Computed values

Pt4FeW in P4/mmm / r²SCAN / magnetic moment per atom: 0.0 μB/atom